Relaxed structures from a DFT study of an adlayer of BH on Ir(100)

They can include metastable forms and reference structures, such as a clean host or a free molecule. Learned potentials proposed many of the starting structures, and made any amorphous part.

A slab (B19H19Ir80), relaxed in rev-vdW-DF2 with the first 48 atoms held:
118
Lattice="10.9144 0 0 0 10.9144 0 0 0 25" pbc="T T F"
Ir 0 0 6
Ir 2.729 0 6
Ir 5.457 0 6
Ir 8.186 0 6
Ir 0 2.729 6
Ir 2.729 2.729 6
Ir 5.457 2.729 6
Ir 8.186 2.729 6
Ir 0 5.457 6
Ir 2.729 5.457 6
Ir 5.457 5.457 6
Ir 8.186 5.457 6
Ir 0 8.186 6
Ir 2.729 8.186 6
Ir 5.457 8.186 6
Ir 8.186 8.186 6
Ir 1.364 1.364 7.929
Ir 4.093 1.364 7.929
Ir 6.822 1.364 7.929
Ir 9.55 1.364 7.929
Ir 1.364 4.093 7.929
Ir 4.093 4.093 7.929
Ir 6.822 4.093 7.929
Ir 9.55 4.093 7.929
Ir 1.364 6.822 7.929
Ir 4.093 6.822 7.929
Ir 6.822 6.822 7.929
Ir 9.55 6.822 7.929
Ir 1.364 9.55 7.929
Ir 4.093 9.55 7.929
Ir 6.822 9.55 7.929
Ir 9.55 9.55 7.929
Ir 0 0 9.859
Ir 2.729 0 9.859
Ir 5.457 0 9.859
Ir 8.186 0 9.859
Ir 0 2.729 9.859
Ir 2.729 2.729 9.859
Ir 5.457 2.729 9.859
Ir 8.186 2.729 9.859
Ir 0 5.457 9.859
Ir 2.729 5.457 9.859
Ir 5.457 5.457 9.859
Ir 8.186 5.457 9.859
Ir 0 8.186 9.859
Ir 2.729 8.186 9.859
Ir 5.457 8.186 9.859
Ir 8.186 8.186 9.859
Ir 1.364 1.365 11.741
Ir 4.109 1.351 11.747
Ir 1.365 9.556 11.747
Ir 6.819 1.365 11.764
Ir 9.547 1.367 11.774
Ir 1.353 4.101 11.764
Ir 4.101 4.098 11.763
Ir 6.83 4.096 11.775
Ir 9.556 4.11 11.787
Ir 1.373 6.809 11.764
Ir 4.079 6.804 11.761
Ir 6.819 6.811 11.762
Ir 9.54 6.825 11.767
Ir 4.086 9.549 11.751
Ir 6.83 9.556 11.752
Ir 9.533 9.553 11.754
Ir 2.744 2.671 13.704
Ir 0.008 8.237 13.71
Ir 5.419 8.19 13.702
Ir 0.01 0.005 13.778
Ir 2.733 0.002 13.796
Ir 8.192 0.019 13.843
Ir 0.007 2.698 13.839
Ir 5.465 2.712 13.839
Ir 8.182 2.723 13.793
Ir 2.729 8.208 13.829
Ir 5.455 10.909 13.838
Ir 8.188 5.442 13.886
Ir 5.469 5.457 13.87
Ir 0.009 5.412 13.967
Ir 2.751 5.472 13.972
Ir 8.217 8.205 13.971
B 1.449 3.96 14.842
B 4.088 4.02 14.835
B 9.629 6.836 14.841
B 1.31 6.93 14.829
B 6.765 6.856 14.837
B 6.766 9.538 14.833
B 1.367 1.323 14.971
B 4.093 1.337 14.983
B 6.828 1.377 15.012
B 9.554 1.355 14.999
B 9.468 3.977 15.024
B 6.837 4.054 15.022
B 4.163 6.919 14.992
B 1.38 9.592 14.967
B 4.067 9.582 14.98
B 9.642 9.659 14.99
B 2.76 4.667 15.973
B 0.035 6.204 15.975
B 7.413 8.195 15.972
H 1.065 7.056 16.148
H 1.403 1.353 16.171
H 4.043 1.379 16.182
H 6.836 1.381 16.21
H 9.564 1.354 16.197
H 1.716 3.828 16.157
H 3.825 3.877 16.165
H 6.837 4.035 16.221
H 9.462 3.951 16.22
H 4.217 6.98 16.188
H 9.89 6.987 16.17
H 6.609 7.133 16.154
H 6.62 9.262 16.163
H 4.106 9.54 16.179
H 1.34 9.556 16.166
H 9.709 9.631 16.185
H 2.726 5.375 16.934
H 0.078 5.498 16.936
H 8.122 8.169 16.934

A slab (B19H19Ir80), relaxed in rev-vdW-DF2 with the first 48 atoms held:
118
Lattice="10.9144 0 0 0 10.9144 0 0 0 25" pbc="T T F"
Ir 0 0 6
Ir 2.729 0 6
Ir 5.457 0 6
Ir 8.186 0 6
Ir 0 2.729 6
Ir 2.729 2.729 6
Ir 5.457 2.729 6
Ir 8.186 2.729 6
Ir 0 5.457 6
Ir 2.729 5.457 6
Ir 5.457 5.457 6
Ir 8.186 5.457 6
Ir 0 8.186 6
Ir 2.729 8.186 6
Ir 5.457 8.186 6
Ir 8.186 8.186 6
Ir 1.364 1.364 7.929
Ir 4.093 1.364 7.929
Ir 6.822 1.364 7.929
Ir 9.55 1.364 7.929
Ir 1.364 4.093 7.929
Ir 4.093 4.093 7.929
Ir 6.822 4.093 7.929
Ir 9.55 4.093 7.929
Ir 1.364 6.822 7.929
Ir 4.093 6.822 7.929
Ir 6.822 6.822 7.929
Ir 9.55 6.822 7.929
Ir 1.364 9.55 7.929
Ir 4.093 9.55 7.929
Ir 6.822 9.55 7.929
Ir 9.55 9.55 7.929
Ir 0 0 9.859
Ir 2.729 0 9.859
Ir 5.457 0 9.859
Ir 8.186 0 9.859
Ir 0 2.729 9.859
Ir 2.729 2.729 9.859
Ir 5.457 2.729 9.859
Ir 8.186 2.729 9.859
Ir 0 5.457 9.859
Ir 2.729 5.457 9.859
Ir 5.457 5.457 9.859
Ir 8.186 5.457 9.859
Ir 0 8.186 9.859
Ir 2.729 8.186 9.859
Ir 5.457 8.186 9.859
Ir 8.186 8.186 9.859
Ir 1.376 6.827 11.748
Ir 1.379 9.54 11.747
Ir 1.368 1.364 11.756
Ir 4.084 1.365 11.757
Ir 6.828 1.358 11.751
Ir 9.542 1.373 11.768
Ir 1.358 4.083 11.762
Ir 4.071 4.105 11.769
Ir 6.826 4.098 11.757
Ir 9.545 4.07 11.77
Ir 4.092 6.812 11.778
Ir 6.818 6.829 11.758
Ir 9.538 6.82 11.753
Ir 9.546 9.546 11.759
Ir 4.095 9.552 11.778
Ir 6.831 9.56 11.761
Ir 5.425 2.73 13.705
Ir 10.889 5.479 13.697
Ir 0.014 10.857 13.711
Ir 5.458 0.003 13.834
Ir 5.487 5.468 13.838
Ir 8.195 5.482 13.82
Ir 0.002 8.183 13.827
Ir 2.752 8.209 13.836
Ir 5.477 8.202 13.785
Ir 8.187 8.192 13.803
Ir 2.738 10.908 13.837
Ir 2.753 2.734 13.873
Ir 8.2 10.897 13.883
Ir 8.211 2.735 13.958
Ir 0.011 2.761 13.98
Ir 2.793 5.487 13.959
B 1.362 1.294 14.822
B 6.761 1.391 14.827
B 6.781 4.069 14.829
B 1.371 4.194 14.836
B 1.33 6.817 14.815
B 9.645 1.253 14.854
B 4.104 1.347 14.993
B 4.189 4.038 14.998
B 9.563 4.273 14.997
B 4.214 6.914 15.015
B 6.837 6.857 14.996
B 9.529 6.862 14.975
B 1.376 9.544 14.986
B 6.821 9.518 15.011
B 9.545 9.506 14.996
B 4.105 9.553 15.01
B 0.054 1.947 15.976
B 7.439 2.715 15.965
B 2.004 5.516 15.97
H 1.114 1.144 16.147
H 6.616 1.665 16.146
H 1.185 6.568 16.14
H 9.918 1.126 16.175
H 4.158 1.384 16.193
H 6.659 3.796 16.162
H 4.258 3.991 16.195
H 9.605 4.34 16.191
H 1.2 4.459 16.15
H 9.581 6.821 16.173
H 4.245 6.95 16.209
H 6.842 6.86 16.194
H 4.117 9.549 16.208
H 6.808 9.503 16.209
H 9.599 9.537 16.195
H 1.333 9.589 16.186
H 0.068 2.646 16.946
H 8.153 2.677 16.923
H 2.698 5.516 16.937

A slab (B25H25Ir80), relaxed in rev-vdW-DF2 with the first 48 atoms held:
130
Lattice="10.9144 0 0 0 10.9144 0 0 0 25" pbc="T T F"
Ir 0 0 6
Ir 2.729 0 6
Ir 5.457 0 6
Ir 8.186 0 6
Ir 0 2.729 6
Ir 2.729 2.729 6
Ir 5.457 2.729 6
Ir 8.186 2.729 6
Ir 0 5.457 6
Ir 2.729 5.457 6
Ir 5.457 5.457 6
Ir 8.186 5.457 6
Ir 0 8.186 6
Ir 2.729 8.186 6
Ir 5.457 8.186 6
Ir 8.186 8.186 6
Ir 1.364 1.364 7.929
Ir 4.093 1.364 7.929
Ir 6.822 1.364 7.929
Ir 9.55 1.364 7.929
Ir 1.364 4.093 7.929
Ir 4.093 4.093 7.929
Ir 6.822 4.093 7.929
Ir 9.55 4.093 7.929
Ir 1.364 6.822 7.929
Ir 4.093 6.822 7.929
Ir 6.822 6.822 7.929
Ir 9.55 6.822 7.929
Ir 1.364 9.55 7.929
Ir 4.093 9.55 7.929
Ir 6.822 9.55 7.929
Ir 9.55 9.55 7.929
Ir 0 0 9.859
Ir 2.729 0 9.859
Ir 5.457 0 9.859
Ir 8.186 0 9.859
Ir 0 2.729 9.859
Ir 2.729 2.729 9.859
Ir 5.457 2.729 9.859
Ir 8.186 2.729 9.859
Ir 0 5.457 9.859
Ir 2.729 5.457 9.859
Ir 5.457 5.457 9.859
Ir 8.186 5.457 9.859
Ir 0 8.186 9.859
Ir 2.729 8.186 9.859
Ir 5.457 8.186 9.859
Ir 8.186 8.186 9.859
Ir 6.849 1.366 11.744
Ir 6.836 4.102 11.729
Ir 4.079 6.798 11.745
Ir 6.819 6.807 11.722
Ir 1.378 9.539 11.747
Ir 4.084 9.574 11.74
Ir 6.827 9.575 11.73
Ir 4.08 1.346 11.76
Ir 1.369 1.371 11.755
Ir 9.556 1.393 11.786
Ir 1.355 4.079 11.777
Ir 4.064 4.11 11.768
Ir 9.553 4.07 11.786
Ir 1.369 6.811 11.762
Ir 9.536 6.826 11.762
Ir 9.533 9.543 11.758
Ir 5.499 8.196 13.647
Ir 5.5 2.736 13.668
Ir 10.899 10.894 13.722
Ir 2.813 2.723 13.817
Ir 10.866 5.412 13.816
Ir 8.156 5.493 13.837
Ir 10.899 8.174 13.837
Ir 8.193 0.01 13.89
Ir 2.699 8.184 13.917
Ir 5.434 5.507 13.966
Ir 8.256 8.2 13.968
Ir 2.731 10.911 14.009
Ir 5.479 10.894 13.987
Ir 8.18 2.77 14.122
Ir 2.684 5.45 14.078
Ir 10.882 2.666 14.19
B 4.179 1.444 14.822
B 4.152 4.022 14.826
B 6.733 4.099 14.848
B 4.14 6.943 14.811
B 6.837 6.904 14.823
B 4.161 9.441 14.794
B 6.846 9.485 14.839
B 1.253 9.552 14.821
B 6.791 1.394 14.889
B 1.229 6.836 14.852
B 9.559 1.164 14.957
B 9.48 4.274 14.966
B 9.624 6.772 15.011
B 9.653 9.598 15.005
B 1.355 1.219 15.062
B 1.23 4.345 15.23
B 1.663 2.803 15.674
B 5.444 0.755 15.997
B 5.413 4.734 15.98
B 3.492 8.205 15.951
B 7.491 8.191 15.983
B 1.969 10.718 16.047
B 1.94 5.739 16.137
H 6.68 7.137 16.147
H 4.309 7.188 16.135
H 4.314 9.22 16.122
H 1.164 9.664 16.15
H 9.585 0.911 16.24
H 6.501 1.533 16.218
H 4.389 1.573 16.158
H 4.379 3.899 16.155
H 6.446 3.966 16.184
H 9.667 6.731 16.214
H 1.16 6.815 16.184
H 6.673 9.236 16.155
H 9.726 9.64 16.206
H 1.074 0.662 16.324
B 8.822 3.237 16.31
H 9.422 4.442 16.259
B 10.06 2.143 16.389
H 1.005 4.927 16.475
H 1.981 2.678 16.829
H 5.366 5.441 16.949
H 2.8 8.22 16.923
H 5.397 0.052 16.968
H 8.155 8.192 16.972
H 2.701 10.665 16.994
H 7.973 3.485 17.128
H 2.683 5.815 17.071
H 10.862 1.952 17.259

A slab (B25H25Ir80), relaxed in rev-vdW-DF2 with the first 48 atoms held:
130
Lattice="10.9144 0 0 0 10.9144 0 0 0 25" pbc="T T F"
Ir 0 0 6
Ir 2.729 0 6
Ir 5.457 0 6
Ir 8.186 0 6
Ir 0 2.729 6
Ir 2.729 2.729 6
Ir 5.457 2.729 6
Ir 8.186 2.729 6
Ir 0 5.457 6
Ir 2.729 5.457 6
Ir 5.457 5.457 6
Ir 8.186 5.457 6
Ir 0 8.186 6
Ir 2.729 8.186 6
Ir 5.457 8.186 6
Ir 8.186 8.186 6
Ir 1.364 1.364 7.929
Ir 4.093 1.364 7.929
Ir 6.822 1.364 7.929
Ir 9.55 1.364 7.929
Ir 1.364 4.093 7.929
Ir 4.093 4.093 7.929
Ir 6.822 4.093 7.929
Ir 9.55 4.093 7.929
Ir 1.364 6.822 7.929
Ir 4.093 6.822 7.929
Ir 6.822 6.822 7.929
Ir 9.55 6.822 7.929
Ir 1.364 9.55 7.929
Ir 4.093 9.55 7.929
Ir 6.822 9.55 7.929
Ir 9.55 9.55 7.929
Ir 0 0 9.859
Ir 2.729 0 9.859
Ir 5.457 0 9.859
Ir 8.186 0 9.859
Ir 0 2.729 9.859
Ir 2.729 2.729 9.859
Ir 5.457 2.729 9.859
Ir 8.186 2.729 9.859
Ir 0 5.457 9.859
Ir 2.729 5.457 9.859
Ir 5.457 5.457 9.859
Ir 8.186 5.457 9.859
Ir 0 8.186 9.859
Ir 2.729 8.186 9.859
Ir 5.457 8.186 9.859
Ir 8.186 8.186 9.859
Ir 6.832 4.099 11.725
Ir 6.806 6.807 11.72
Ir 9.559 6.808 11.731
Ir 6.819 9.577 11.735
Ir 9.56 9.558 11.73
Ir 4.077 1.349 11.761
Ir 1.358 1.364 11.767
Ir 6.854 1.358 11.754
Ir 9.545 1.386 11.791
Ir 1.352 4.084 11.785
Ir 4.059 4.112 11.757
Ir 9.558 4.062 11.785
Ir 1.37 6.821 11.769
Ir 4.081 6.806 11.761
Ir 1.38 9.542 11.753
Ir 4.087 9.573 11.759
Ir 5.494 2.749 13.663
Ir 5.525 8.193 13.728
Ir 8.198 8.158 13.68
Ir 2.815 2.736 13.799
Ir 8.137 5.504 13.794
Ir 10.848 5.45 13.826
Ir 10.894 10.908 13.775
Ir 5.432 5.519 13.948
Ir 2.686 8.187 13.94
Ir 10.865 8.18 13.878
Ir 8.179 0.036 13.999
Ir 2.728 10.911 14.02
Ir 5.474 10.898 13.998
Ir 8.174 2.793 14.138
Ir 2.678 5.463 14.079
Ir 10.89 2.721 14.159
B 4.166 1.446 14.814
B 4.153 4.04 14.815
B 6.725 4.136 14.844
B 4.151 6.949 14.835
B 4.16 9.439 14.824
B 6.908 9.414 14.824
B 9.484 9.468 14.827
B 6.723 1.466 14.902
B 1.218 6.837 14.876
B 1.253 9.556 14.851
B 9.621 1.25 14.959
B 9.46 4.321 14.96
B 9.488 6.833 14.974
B 6.918 6.908 14.958
B 1.349 1.218 15.069
B 1.227 4.345 15.211
B 1.673 2.794 15.657
B 5.415 0.767 16.005
B 5.401 4.768 15.97
B 3.479 8.198 15.973
B 8.159 10.107 15.986
H 4.377 3.91 16.135
B 1.937 5.721 16.14
H 4.293 9.221 16.15
H 7.125 9.264 16.148
B 1.986 10.73 16.068
H 9.7 1.003 16.239
H 4.357 1.577 16.153
H 6.444 1.587 16.228
H 6.444 4.01 16.182
H 9.38 4.513 16.25
H 1.154 6.796 16.206
H 9.453 6.859 16.182
H 6.917 6.977 16.16
H 4.305 7.189 16.16
H 9.245 9.338 16.166
H 1.191 9.664 16.178
B 8.82 3.289 16.311
H 1.093 0.671 16.352
B 10.103 2.25 16.389
H 1.002 4.902 16.466
H 2.02 2.718 16.808
H 5.322 5.464 16.94
H 2.784 8.209 16.944
H 5.383 0.071 16.981
H 2.727 10.676 17.008
H 8.107 10.784 16.975
H 7.977 3.51 17.141
H 2.679 5.784 17.077
H 10.908 2.083 17.262

A slab (B25H25Ir80), relaxed in rev-vdW-DF2 with the first 48 atoms held:
130
Lattice="10.9144 0 0 0 10.9144 0 0 0 25" pbc="T T F"
Ir 0 0 6
Ir 2.729 0 6
Ir 5.457 0 6
Ir 8.186 0 6
Ir 0 2.729 6
Ir 2.729 2.729 6
Ir 5.457 2.729 6
Ir 8.186 2.729 6
Ir 0 5.457 6
Ir 2.729 5.457 6
Ir 5.457 5.457 6
Ir 8.186 5.457 6
Ir 0 8.186 6
Ir 2.729 8.186 6
Ir 5.457 8.186 6
Ir 8.186 8.186 6
Ir 1.364 1.364 7.929
Ir 4.093 1.364 7.929
Ir 6.822 1.364 7.929
Ir 9.55 1.364 7.929
Ir 1.364 4.093 7.929
Ir 4.093 4.093 7.929
Ir 6.822 4.093 7.929
Ir 9.55 4.093 7.929
Ir 1.364 6.822 7.929
Ir 4.093 6.822 7.929
Ir 6.822 6.822 7.929
Ir 9.55 6.822 7.929
Ir 1.364 9.55 7.929
Ir 4.093 9.55 7.929
Ir 6.822 9.55 7.929
Ir 9.55 9.55 7.929
Ir 0 0 9.859
Ir 2.729 0 9.859
Ir 5.457 0 9.859
Ir 8.186 0 9.859
Ir 0 2.729 9.859
Ir 2.729 2.729 9.859
Ir 5.457 2.729 9.859
Ir 8.186 2.729 9.859
Ir 0 5.457 9.859
Ir 2.729 5.457 9.859
Ir 5.457 5.457 9.859
Ir 8.186 5.457 9.859
Ir 0 8.186 9.859
Ir 2.729 8.186 9.859
Ir 5.457 8.186 9.859
Ir 8.186 8.186 9.859
Ir 1.367 1.37 11.711
Ir 9.541 1.374 11.726
Ir 1.344 4.114 11.742
Ir 1.399 9.55 11.736
Ir 9.533 9.543 11.726
Ir 6.831 9.57 11.748
Ir 4.118 1.365 11.757
Ir 6.807 1.36 11.781
Ir 4.103 4.091 11.762
Ir 6.816 4.08 11.784
Ir 9.549 4.104 11.761
Ir 1.383 6.819 11.76
Ir 4.079 6.796 11.759
Ir 6.836 6.786 11.774
Ir 9.521 6.809 11.76
Ir 4.086 9.581 11.762
Ir 0.034 0.003 13.698
Ir 2.697 2.725 13.684
Ir 5.454 8.199 13.679
Ir 10.909 8.234 13.716
Ir 8.18 2.722 13.837
Ir 10.904 2.698 13.896
Ir 0.002 5.427 13.943
Ir 5.454 5.519 13.88
Ir 8.187 10.87 13.937
Ir 2.728 5.44 14.033
Ir 2.688 8.18 14.003
Ir 8.212 8.166 14.011
Ir 2.708 10.863 13.992
Ir 5.392 2.686 14.083
Ir 8.188 5.437 14.105
Ir 5.439 10.874 14.102
B 9.604 1.298 14.823
B 1.338 1.362 14.798
B 1.375 3.981 14.837
B 1.257 6.885 14.83
B 4.161 6.886 14.839
B 9.681 9.613 14.816
B 3.853 1.447 14.925
B 6.968 1.406 14.859
B 9.575 3.994 14.896
B 6.74 6.876 14.863
B 9.675 6.88 14.854
B 4.14 9.43 14.909
B 6.749 9.435 14.889
B 1.186 9.548 14.98
B 3.97 4.044 15.053
B 7.105 3.983 15.242
B 5.545 4.258 15.694
B 5.609 1.224 15.834
B 2.567 0.685 16.009
B 0.034 6.214 15.983
B 3.457 8.131 16.015
B 7.434 8.149 16.019
B 8.954 10.877 15.951
H 1.477 1.439 16.149
H 6.924 1.415 16.144
B 2.555 4.659 16.07
H 9.79 9.841 16.145
H 9.707 1.058 16.157
H 3.451 1.629 16.213
H 1.486 3.871 16.164
H 9.559 3.941 16.221
B 8.478 4.721 16.17
H 1.04 7.041 16.157
H 9.928 7.03 16.175
H 4.282 7.084 16.173
H 6.614 7.105 16.197
H 4.264 9.177 16.234
H 6.626 9.191 16.222
H 1.077 9.53 16.178
H 3.392 3.743 16.329
H 7.678 3.792 16.51
H 5.386 4.409 16.882
H 8.258 10.839 16.93
H 2.632 0.015 16.999
H 5.279 1.199 16.986
H 2.511 5.385 17.023
H 0.055 5.519 16.953
H 2.774 8.092 16.997
H 8.13 8.133 16.996
H 8.557 5.469 17.101

A slab (B25H25Ir80), relaxed in rev-vdW-DF2 with the first 48 atoms held:
130
Lattice="10.9144 0 0 0 10.9144 0 0 0 25" pbc="T T F"
Ir 0 0 6
Ir 2.729 0 6
Ir 5.457 0 6
Ir 8.186 0 6
Ir 0 2.729 6
Ir 2.729 2.729 6
Ir 5.457 2.729 6
Ir 8.186 2.729 6
Ir 0 5.457 6
Ir 2.729 5.457 6
Ir 5.457 5.457 6
Ir 8.186 5.457 6
Ir 0 8.186 6
Ir 2.729 8.186 6
Ir 5.457 8.186 6
Ir 8.186 8.186 6
Ir 1.364 1.364 7.929
Ir 4.093 1.364 7.929
Ir 6.822 1.364 7.929
Ir 9.55 1.364 7.929
Ir 1.364 4.093 7.929
Ir 4.093 4.093 7.929
Ir 6.822 4.093 7.929
Ir 9.55 4.093 7.929
Ir 1.364 6.822 7.929
Ir 4.093 6.822 7.929
Ir 6.822 6.822 7.929
Ir 9.55 6.822 7.929
Ir 1.364 9.55 7.929
Ir 4.093 9.55 7.929
Ir 6.822 9.55 7.929
Ir 9.55 9.55 7.929
Ir 0 0 9.859
Ir 2.729 0 9.859
Ir 5.457 0 9.859
Ir 8.186 0 9.859
Ir 0 2.729 9.859
Ir 2.729 2.729 9.859
Ir 5.457 2.729 9.859
Ir 8.186 2.729 9.859
Ir 0 5.457 9.859
Ir 2.729 5.457 9.859
Ir 5.457 5.457 9.859
Ir 8.186 5.457 9.859
Ir 0 8.186 9.859
Ir 2.729 8.186 9.859
Ir 5.457 8.186 9.859
Ir 8.186 8.186 9.859
Ir 6.837 4.102 11.738
Ir 4.078 6.796 11.737
Ir 6.822 6.807 11.719
Ir 4.082 9.577 11.731
Ir 6.829 9.579 11.731
Ir 1.366 1.372 11.758
Ir 4.087 1.355 11.75
Ir 6.853 1.363 11.757
Ir 9.543 1.385 11.774
Ir 1.353 4.073 11.778
Ir 4.075 4.101 11.75
Ir 9.54 4.071 11.768
Ir 1.366 6.826 11.759
Ir 9.544 6.825 11.756
Ir 1.372 9.531 11.75
Ir 9.541 9.547 11.755
Ir 5.458 8.197 13.628
Ir 5.495 2.73 13.686
Ir 10.901 0 13.753
Ir 10.861 5.41 13.807
Ir 2.789 0.005 13.931
Ir 8.156 5.482 13.88
Ir 2.702 8.173 13.949
Ir 8.189 8.206 13.901
Ir 8.208 0.03 13.989
Ir 2.739 2.719 13.97
Ir 2.742 5.423 13.968
Ir 5.443 5.487 13.982
Ir 0.032 8.172 13.963
Ir 5.487 10.911 14.021
Ir -0.001 2.695 14.163
Ir 8.206 2.767 14.171
B 4.154 6.934 14.808
B 6.799 6.893 14.796
B 4.169 9.435 14.804
B 6.816 9.5 14.831
B 1.337 9.669 14.826
B 1.391 1.277 14.881
B 6.796 1.415 14.935
B 4.193 1.491 14.873
B 4.181 3.971 14.864
B 1.343 4.129 14.935
B 6.746 4.084 14.874
B 1.311 6.679 14.852
B 9.565 6.803 14.875
B 9.591 9.562 14.888
B 9.628 1.201 15.028
B 9.515 4.27 14.997
B 5.458 0.763 16.033
B 5.439 4.729 16.001
B 2.072 5.438 16.012
B 3.474 8.183 15.967
B 7.36 8.182 15.95
B 10.34 8.176 15.966
B 2.111 10.904 15.971
H 6.58 7.137 16.117
H 4.298 7.165 16.144
H 4.297 9.204 16.142
H 6.572 9.218 16.138
H 1.326 1.008 16.21
H 4.416 1.583 16.208
H 4.413 3.894 16.193
H 6.476 3.962 16.21
H 1.258 6.479 16.195
H 9.59 7.027 16.188
H 9.614 9.33 16.2
H 1.286 9.872 16.162
H 9.769 0.989 16.311
H 6.504 1.552 16.258
H 1.274 4.403 16.264
H 9.448 4.478 16.279
B 10.242 2.251 16.363
B 8.911 3.241 16.352
H 2.777 8.182 16.942
H 8.018 8.174 16.948
H 2.833 10.868 16.928
H 5.42 0.055 17.004
H 5.399 5.44 16.969
H 2.803 5.476 16.962
H 0.116 8.167 16.951
H 0.193 2.137 17.192
H 8.063 3.444 17.184

A slab (B28H28Ir80), relaxed in rev-vdW-DF2 with the first 48 atoms held:
136
Lattice="10.9144 0 0 0 10.9144 0 0 0 25" pbc="T T F"
Ir 0 0 6
Ir 2.729 0 6
Ir 5.457 0 6
Ir 8.186 0 6
Ir 0 2.729 6
Ir 2.729 2.729 6
Ir 5.457 2.729 6
Ir 8.186 2.729 6
Ir 0 5.457 6
Ir 2.729 5.457 6
Ir 5.457 5.457 6
Ir 8.186 5.457 6
Ir 0 8.186 6
Ir 2.729 8.186 6
Ir 5.457 8.186 6
Ir 8.186 8.186 6
Ir 1.364 1.364 7.929
Ir 4.093 1.364 7.929
Ir 6.822 1.364 7.929
Ir 9.55 1.364 7.929
Ir 1.364 4.093 7.929
Ir 4.093 4.093 7.929
Ir 6.822 4.093 7.929
Ir 9.55 4.093 7.929
Ir 1.364 6.822 7.929
Ir 4.093 6.822 7.929
Ir 6.822 6.822 7.929
Ir 9.55 6.822 7.929
Ir 1.364 9.55 7.929
Ir 4.093 9.55 7.929
Ir 6.822 9.55 7.929
Ir 9.55 9.55 7.929
Ir 0 0 9.859
Ir 2.729 0 9.859
Ir 5.457 0 9.859
Ir 8.186 0 9.859
Ir 0 2.729 9.859
Ir 2.729 2.729 9.859
Ir 5.457 2.729 9.859
Ir 8.186 2.729 9.859
Ir 0 5.457 9.859
Ir 2.729 5.457 9.859
Ir 5.457 5.457 9.859
Ir 8.186 5.457 9.859
Ir 0 8.186 9.859
Ir 2.729 8.186 9.859
Ir 5.457 8.186 9.859
Ir 8.186 8.186 9.859
Ir 4.074 1.327 11.706
Ir 6.844 1.333 11.731
Ir 4.069 4.107 11.698
Ir 6.858 4.086 11.708
Ir 1.333 1.351 11.754
Ir 9.532 1.38 11.778
Ir 1.353 4.111 11.754
Ir 9.551 4.105 11.77
Ir 1.391 6.837 11.773
Ir 4.074 6.821 11.759
Ir 6.847 6.825 11.757
Ir 9.574 6.833 11.773
Ir 4.093 9.537 11.785
Ir 6.823 9.548 11.801
Ir 1.37 9.559 11.761
Ir 9.545 9.571 11.783
Ir 5.425 2.709 13.582
Ir 2.744 2.71 13.701
Ir 5.49 5.375 13.673
Ir 0.077 8.24 13.804
Ir 10.841 0.057 13.894
Ir 10.875 2.79 13.909
Ir 0.058 5.481 13.93
Ir 8.19 8.223 13.88
Ir 5.414 10.848 13.931
Ir 2.676 10.878 13.948
Ir 8.148 0.015 14.05
Ir 8.104 2.761 14.012
Ir 8.222 5.448 13.975
Ir 2.759 8.126 14.033
Ir 5.481 8.135 13.958
Ir 2.802 5.36 14.064
B 4.092 1.437 14.726
B 1.36 1.463 14.748
B 9.577 6.92 14.75
B 6.637 1.414 14.806
B 6.628 4.064 14.83
B 6.816 6.74 14.809
B 9.521 1.451 14.925
B 4.205 3.94 14.907
B 9.621 4.141 14.948
B 4.255 6.636 14.886
B 1.334 6.838 14.86
B 4.082 9.496 14.905
B 1.432 3.945 14.963
B 6.835 9.523 15.025
B 1.543 9.518 15.385
B 9.604 9.918 15.483
B 5.315 0.778 15.918
B 9.069 8.2 15.883
B 1.941 0.33 15.98
H 1.439 1.562 16.041
H 4.295 1.619 16.039
B 5.561 7.325 15.987
B 10.843 8.841 16.002
B 8.554 0.402 16.118
H 6.287 1.614 16.1
H 4.352 3.799 16.09
H 6.274 3.924 16.087
B 0.726 5.739 16.134
H 6.638 6.576 16.135
H 1.302 6.925 16.148
H 9.591 6.988 16.05
B 3.041 8.591 16.124
B 0.324 10.479 16.103
H 9.464 1.401 16.245
B 7.513 3.492 16.237
H 1.811 3.561 16.189
H 9.721 4.204 16.235
B 8.509 4.799 16.196
H 4.595 6.435 16.177
H 4.03 9.48 16.234
H 6.809 9.526 16.213
B 2.106 4.835 16.285
H 2.171 9.264 16.679
H 9.133 10.36 16.703
H 5.267 0.135 16.927
H 2.653 0.412 16.945
H 3.243 7.748 16.945
H 8.403 8.154 16.889
H 7.769 0.659 16.975
H 8.63 5.672 17.007
H 10.788 5.895 16.958
H 5.558 7.99 16.975
H 0.103 8.19 17.001
H 7.376 2.696 17.117
H 0.128 0.129 17.153
H 2.878 4.832 17.195
